First-principles data

α-cristobalite SiO2(101) slab with single (Q3) silanols at a coverage of 4.9 nm⁻², C atom (bonded to 2 H, O and C; one of 5 alike) of intact adsorbed Ta(OEt)5, θ = 0.61 nm⁻² by PBEsol ΔSCF on r2SCAN+rVV10 geometries (remark: not checked against measurements) -> core-level C 1s binding-energy shift (relative to C bonded to 2 H, O and C in gaseous Ta(OEt)5) -0.32 eV
BiSbTe3 (P2/m), Bi-site Mn, ordered alloy by r2SCAN+rVV10 -> distance from the Mn atom to its nearest neighbour, Te (charge -1) 2.89 Å, displacement of the Mn atom from the lattice site (charge -1) 0.16 Å
MoSi2(110) surface step SiH2I2(a) → SiHI2(a) + H(a) (tetragonal phase, Mo/Si-terminated) by RPBE//rev-vdW-DF2 (remark: it probably has a faster way to split) -> activation barrier from the adsorbed reactant 0.55 eV, energy of the transition state relative to the gas-phase reactant -0.87 eV
the reaction Ru(C6H6)(chd)* → Ru(cyclo[CH2CHCHCHCHCH])(C6H6)* + H* on Ru(10-15) precovered with 5.9 CO per nm², 1.69 nm² cell, chd: 1,3-cyclohexadiene by r2SCAN+rVV10//rev-vdW-DF2 (remark: the same calculation in rev-vdW-DF2 missed its lab check on clean surfaces' barriers; the clean surface's value is doubtful) -> energy of the transition state less that on the clean surface, both relative to the gas 0.22 eV
amorphous In-Ga-Zn oxide (In:Ga:Zn = 3:1:1), Zn atom (bonded to 4 O; 2.61 Å from the defect) at interstitial H (charge +1; as a hydroxyl; nearest metals In at 2.5 Å, Ga at 2.6 Å, Zn at 2.6 Å, In at 2.6 Å and In at 2.7 Å) by HSE06 on r2SCAN geometries (remark: such values missed their lab check; a learned potential made the glass) -> quadrupole coupling C_Q of ⁶⁷Zn 25.9 MHz
gaseous Ir(SiCl3)Cl2 by PBE0-D3(BJ)//ωB97X-D3(BJ) (remark: strong spin-orbit coupling is left out) -> energy of the singlet relative to the triplet 21.1 kJ/mol
amorphous oxide with a metal composition of In:Ga:Zn = 3:1:2, Ga atom (bonded to 4 O; 3.14 Å from the defect) at an O vacancy with one H 2.8 Å away (charge -1; as H on metal; the missing O was bonded to 2 In, 1 Ga and 1 Zn; the metals nearest to the vacant site are In at 1.5 Å, In at 2.1 Å, Zn at 2.2 Å, Ga at 2.2 Å and Ga at 3.4 Å) by DFT-r2SCAN (remark: such values missed their lab check; a learned potential made the glass; metals trap two of the electrons, and in HSE06 such forms are almost never as stable as charge +1) -> quadrupole coupling C_Q of ⁷¹Ga -15.2 MHz, field-gradient asymmetry η 0.43
hafnium(III) nitride (HfN) (Fm-3m), tensile axis ∥ [111], all other σij = 0 by DFT-r2SCAN -> distance between the Hf-N neighbours that the load stretches most (at 0% tensile strain) 2.261 Å, distance between the Hf-N neighbours that the load stretches most (at 1% tensile strain) 2.264 Å, distance between the Hf-N neighbours that the load stretches most (at 2.5% tensile strain) 2.269 Å, distance between the Hf-N neighbours that the load stretches most (at 5% tensile strain) 2.279 Å, distance between the Hf-N neighbours that the load stretches most (at 7.5% tensile strain) 2.290 Å, distance between the Hf-N neighbours that the load stretches most (at 10% tensile strain) 2.302 Å
oxygen interstitial near the interface between orthorhombic Hf0.5Zr0.5O2(100) and amorphous SiO2, in a-SiO2, 1.3 Å from interface 1, nearest neighbours 1 O + 1 Si (q = 0) and 1 Hf + 1 Si (q = -2) by DFT-HSE06 (remark: one site in one model; shallow levels aren't counted) -> stable charge with the Fermi level at the VBM of orthorhombic Hf0.5Zr0.5O2 0.00 e, stable charge with the Fermi level at the CBM of orthorhombic Hf0.5Zr0.5O2 -2 e
SH,H-co-terminated Ge(100)-(2×1), one SH and one H per dimer, with same-side placement of every SH in the row, etch step (*Ge)2(*GeH)Ge(SH) + HF(g) + HF(g) → (*Ge)2GeF(SH) + *GeH2 + HF(g) (HF breaking the Ge-Ge dimer bond, with a second HF as the proton's relay), initial geometry of the site Ge: Ge–S 2.26 Å, Ge–Ge 2.45, 2.46 and 2.50 Å, 1.28 nm² in-plane cell by HSE06-D3(BJ)//r2SCAN+rVV10 (remark: r2SCAN+rVV10 missed its lab check on barriers; the relay never takes the proton) -> activation barrier (from the adsorbed state) 1.76 eV, transition-state energy (relative to the separated reactants) 0.90 eV, reverse barrier (from the adsorbed products) 1.55 eV
the reaction SiI* + H* → HI* + Si* on Si-terminated NiSi2(111) precovered with 15.6 Si per nm², 1.15 nm² cell by RPBE//rev-vdW-DF2 (remark: the surface itself rearranges; no saddle, and the path may rise further) -> energy of the proposed path's top above the separately adsorbed reactants 1.56 eV
gas-phase oxidative addition Rh(EtCp) + HF → RhH(EtCp)F by r2SCAN-D4//ωB97X-D3(BJ) (remark: the same calculation in ωB97M-V missed its lab check on activation energies) -> activation enthalpy at 298 K (from separated reactants, singlet path) -29.9 kJ/mol
bixbyite In2O3 (Ia-3), C on O's site next to F on O's site, charge 0, spin 1/2, about C1 symmetry, nucleus: In with 1 C at 2.11 Å and 4 O at 2.14 to 2.28 Å, 2.11 Å from the atom with the most spin by DD-PBE0 on HSE06 geometries (remark: this charge is never the stable one) -> quadrupole coupling eQVzz/h of ¹¹⁵In -457 MHz, net spin on the atom (in its Voronoi cell) 0.006 electrons
MoF6 on Mo(110) with 14.3 preadsorbed Al atoms per nm², lateral cell area: 1.12 nm² by optB88-vdW//rev-vdW-DF2 (remark: the same calculation in rev-vdW-DF2 missed its lab check on clean surfaces; an adsorbed state may be short-lived) -> adsorption energy (negative if bound) -3.79 eV, change in adsorption energy from the clean surface (positive if weaker) -0.98 eV
hafnium metal (Hf) (P63/mmc), F interstitial defect, most stable position, F coordination: 6 Hf by DFT-r2SCAN (remark: rough, from a coarse k-mesh) -> relaxation volume 5.1 Å³
step HI* + Cl* → HCl* + I* on Rh(111) with a preadsorbed Cl coverage of 6.0 nm⁻², lateral cell area: 1.01 nm² by RPBE//rev-vdW-DF2 (remark: not checked against measurements) -> reaction energy (each species adsorbed separately) -0.64 eV
(100) face of silicon in the 2×1 reconstruction, with each dimer passivated by one NH2 and one H and NH2 confined to one side of the row, etch step (*Si)2(*SiH)Si(NH2) + HF(g) + HF(g) → (*Si)(*SiH)SiF(NH2) + *SiH + HF(g) (HF breaking the Si-Si back bond, with a second HF as the proton's relay), 1.18 nm² slab model by rev-vdW-DF2//r2SCAN+rVV10 (remark: not checked against measurements) -> co-adsorption energy of both molecules before reaction (negative if bound) -1.64 eV, reaction energy (from the separated reactants to the separated products) -0.65 eV, reaction energy (from the separated reactants to the separated products, at the best site found) -0.81 eV, reaction energy (from the separated reactants to the adsorbed products, before desorption) -1.01 eV
InP (F-43m) with Cl replacing 3.12% of the P atoms (6.1×10²⁰ cm⁻³), periodic array of neutral dopants, at the undoped r2SCAN+rVV10 lattice, site symmetry m, no spin-orbit coupling by HSE06 on r2SCAN geometries (remark: not checked against measurements; the host is distorted throughout the cell; one dopant per cell can't show mixed charge states) -> number of free carriers per dopant in the host's bands 0.00
amorphous oxide with a metal composition of In:Ga:Zn = 2:3:1, In atom (bonded to 6 O at 2.11 to 2.29 Å), non-defective cell, melt-quench realization 3 by DFT-r2SCAN (remark: such values missed their lab check, which had only other elements; a learned potential made the glass) -> quadrupole coupling C_Q of ¹¹⁵In -156 MHz, field-gradient asymmetry η 0.73
aqueous-phase scission of the silicon–oxygen bond in SiF3-OSi(OH)3 (a molecular model for SiO2) by HF, extra explicit waters: 6, etchant: 1 M, mechanism: associative by ωB97M-V/SMD//B3LYP-D4 (remark: this method missed its lab check; the change with temperature is unreliable) -> Gibbs energy barrier at 80 °C (largest rise from the reactants or any minimum reached first) 36.1 kJ/mol, log10 of the Eyring rate per bond in s⁻¹ (80 °C, 1 mol/L of etchant) 7.5
CoSi2 (Fm-3m), F migration by the interstitial mechanism, under 1 bar each of HF and H2, as if the solution stayed dilute and no compound formed by r2SCAN+rVV10 + harmonic transition-state theory on rescaled r2SCAN geometries and vibrations (remark: not checked against measurements; reaching this path from the most stable site may cost more) -> log10 of the permeability in atoms/(m s) (100 °C) -30.6, log10 of the permeability in atoms/(m s) (400 °C) -8.9, log10 of the permeability in atoms/(m s) (800 °C) 1.3
As-doped layered hexagonal Al0.75Sc0.25N, held flat, with As on 2.08% of anion sites, fully relaxed, single Al36Sc12N47As SQS by DFT-r2SCAN (remark: not checked against measurements) -> energy relative to the wurtzite phase 173.0 meV per formula unit
zincblende zinc(II) sulfide, Zn-site vacancy, net spin moment: 0 μB for charge 0, 1 μB for charge -1 by DD-r2SCAN (remark: one charge is never the lowest (negative U); from an extrapolated curve; such values missed their lab check) -> relaxation energy (charge 0, from the geometry of charge -1) 1.30 eV
single Ir adatom on the Zr(0001) surface by DFT-PBEsol (remark: the adatom is metastable, as it's lower once it enters or rearranges the surface) -> energy change on exchange with a surface atom -0.312 eV